Simulation summary

Q: What does r²SCAN give for orthorhombic TiCrZnS4 in Imma, orthorhombic?
A: The net spin moment is 0.00 μB per atom.

Task: estimate the r2SCAN+U+rVV10 result for monoclinic VHgCsBr6 in C2, monoclinic.
Answer: net spin moment 0.00 μB per atom

Task: estimate the r²SCAN result for Mn2NiGe2 in Pmc21.
Answer: net spin moment 0.00 μB per atom

Task: estimate the r2SCAN+U result for rhombohedral Cr2GaCoO6 in R3, rhombohedral.
Answer: net spin moment 0.60 μB per atom

Task: estimate the r2SCAN+U result for Ra2LaCu2TaO8 in P4/mmm.
Answer: net spin moment 0.00 μB per atom

Q: What does r²SCAN give for tetragonal Pt12Mn3Sc in P4/mmm, tetragonal?
A: The net spin moment is 0.86 μB per atom.

Q: What does r2SCAN+rVV10 give for cubic cesium hexachloroosmate(IV) in Fm-3m, cubic?
A: The net spin moment is 0.22 μB per atom.

Q: What does r2SCAN+U give for monoclinic UTlCl5 in C2/c, monoclinic?
A: The net spin moment is 0.00 μB per atom.

Task: estimate the r²SCAN result for triclinic MnSr4N4 in P-1, triclinic.
Answer: net spin moment 0.00 μB per atom

Task: estimate the r²SCAN result for Mn3C in P6322.
Answer: net spin moment 0.00 μB per atom

Q: What does r2SCAN+rVV10 give for HgNpGeI6 in P312?
A: The net spin moment is 0.00 μB per atom.

Q: What does r2SCAN+U give for CoGaAlO4 in P4122?
A: The net spin moment is 0.00 μB per atom.

Q: What does r2SCAN+U+rVV10 give for triclinic C6H20CuMnO16 in P-1, triclinic?
A: The net spin moment is 0.09 μB per atom.

Q: What does r²SCAN give for tetragonal Al4GaCo2Zr in I4/mmm, tetragonal?
A: The net spin moment is 0.06 μB per atom.

Task: estimate the r2SCAN+U result for monoclinic V4TlO8 in Cm, monoclinic.
Answer: net spin moment 0.38 μB per atom

Q: What does r2SCAN+U give for monoclinic Mn8Ba8O21 in Pm, monoclinic?
A: The net spin moment is 0.00 μB per atom.

Q: What does r2SCAN+U give for trigonal MnCdAgCl6 in P-31c, trigonal?
A: The net spin moment is 0.44 μB per atom.

Q: What does r²SCAN give for tetragonal Cu2Pt9Ni in P4/mmm, tetragonal?
A: The net spin moment is 0.00 μB per atom.

Task: estimate the r²SCAN result for cubic Al16Fe7Ti6 in Fm-3m, cubic.
Answer: net spin moment 0.12 μB per atom

Q: What does r²SCAN give for orthorhombic FeVTa in Imma, orthorhombic?
A: The net spin moment is 0.51 μB per atom.

Q: What does r2SCAN+U give for orthorhombic PuCe3O8 in Cmmm, orthorhombic?
A: The net spin moment is 0.33 μB per atom.

Task: estimate the r²SCAN result for tetragonal CoSr2SbN in P4/mmm, tetragonal.
Answer: net spin moment 0.00 μB per atom

Q: What does r²SCAN give for Cu3S2 in P-421m?
A: The net spin moment is 0.13 μB per atom.

Task: estimate the r²SCAN result for monoclinic ZrCr2S4 in C2/m, monoclinic.
Answer: net spin moment 1.03 μB per atom

Task: estimate the r²SCAN result for triclinic Pd2CuNaF8 in P-1, triclinic.
Answer: net spin moment 0.00 μB per atom

Task: estimate the r²SCAN result for monoclinic Au2RhSc8 in C2/m, monoclinic.
Answer: net spin moment 0.08 μB per atom

Q: What does r²SCAN give for Na4CuPt3O8 in C2/m?
A: The net spin moment is 0.00 μB per atom.

Task: estimate the r²SCAN result for tetragonal Sc3SiC in P4/mbm, tetragonal.
Answer: net spin moment 0.00 μB per atom

Q: What does r2SCAN+U give for tetragonal PuBaRb2F8 in I-4m2, tetragonal?
A: The net spin moment is 0.33 μB per atom.

Task: estimate the r2SCAN+rVV10 result for trigonal YCeSbI2 in P3m1, trigonal.
Answer: net spin moment 0.00 μB per atom

Task: estimate the r2SCAN+U+rVV10 result for tetragonal MnRb2I5 in I4mm, tetragonal.
Answer: net spin moment 0.50 μB per atom

Q: What does r²SCAN give for AlAm2TaO6 in I4/m?
A: The net spin moment is 0.00 μB per atom.